Simulation summary

(110)-oriented β-strontium disilicide surface [I4₁/amd], 4.7 Å thick film by GGA-PBE -> surface energy 0.6 J m⁻²
Sb2SeTe2 [Cm], (010) surface, 8.4 Å film by PET-MAD-S 1.6+D3(BJ) (machine-learned potential) -> surface energy 0.4 J m⁻²
(112̄0)-oriented Cu₂GaBi surface [P6̄m2], 6.1 Å thick film by SevenNet-l3i5 (machine-learned potential) -> surface energy 0.6 J m⁻²
(0001)-oriented A-type yttrium oxide surface [P3̄m1], 17.7 Å thick film by r²SCAN (remark: doubtful: it includes the strain energy of another functional's geometry) -> surface energy 0.9 J m⁻²; vs experiment: Y2O3 (cubic, Ia-3): mean surface energy 1.66 J/m² (surface enthalpy)